First-principles data

HSE06 gives Fr6H2BrCl3 (space group Cm) a V/N of 43.9 Å3/atom.